Calculated properties

Compound	Symmetry	Method	Formation energy [eV atom⁻¹]
AgCr3Tb3	Pnma	DFT-PBE	0.4